First-principles data

According to RPBE//rev-vdW-DF2, CH3CH2OH* → CH2CH2OH* + H* on Mo(110) precovered with 4.5 N(CH3)2/nm² (1.12 nm² of surface per periodic cell) (remark: the layer rearranges into a higher form than its reference, and a lower one may exist) has a reverse activation barrier from the separately adsorbed products of 0.73 eV and an energy of the transition state relative to the gas-phase reactant of 1.73 eV.